Formula	Space group	Theory	Result
VO2	No. 63	r²SCAN+U	largest atomic magnetic moment 1.47 μ_B; μ_0M_s 0.00 T; energy of the lowest non-ferromagnetic order relative to the ferromagnetic state -9 meV per magnetic atom
Al3O4	No. 164	r2SCAN meta-GGA	ρ 2.94 g/cm^3; decomposition energy (negative if stable) 395 meV per atom; atomization energy per atom 5.92 eV/atom; density of states at the Fermi level 0.11 per eV per atom